Simulation summary

[DD-RSH-CAM] BaGa2Ge2O8 in P21/c, Ga on Ge's site, site 4e at 0.06 0.08 0.74 (remark: further charges may be stable): transition level above valence band (0/-1) = 3.42 eV, transition level below conduction band (0/-1) = 4.39 eV
[r2SCAN with HSE06 band edges] monoclinic BaMg3TiN4 in Cm, titanium vacancy (V_Ti) (remark: further charges may be stable): transition level above valence band (-3/-4) = 2.37 eV, transition level below conduction band (-3/-4) = 0.96 eV
[DD-RSH-CAM] tetragonal LaPS4 in I4_1/acd, substitutional fluorine impurity at the sulfur site (F_S), on the 32g position, fractional coordinates 0.1, 0.11, 0.0: transition level above valence band (+1/-1) = 2.37 eV, transition level below conduction band (+1/-1) = 1.73 eV
[r2SCAN with HSE06 band edges] KNaNdTaO5 in P4/nmm, Mn on Ta's site (remark: further charges may be stable; 4f levels left out): transition level above valence band (+1/0) = 1.22 eV, transition level below conduction band (+1/0) = 3.76 eV, transition level above valence band (0/-1) = 2.03 eV, transition level below conduction band (0/-1) = 2.94 eV, transition level above valence band (-1/-2) = 3.82 eV, transition level below conduction band (-1/-2) = 1.15 eV